{"formula": "HfZrTi2Si8", "sg": "Cm", "xc": "GGA-PBE", "density of states within about 0.4 eV of the Fermi level [states/eV per atom]": 0.279}